Formula; Symmetry; Case; Theory; Result
tin(II) oxide; -; two-dimensional structure, +1.5% uniaxial strain along the shortest lattice vector; PBEsol; E_vac − E_CBM 2.56 eV
HgZnSeTe; P3m1; -; PET-MAD-S 1.6 (machine-learned potential); bulk modulus B 47 GPa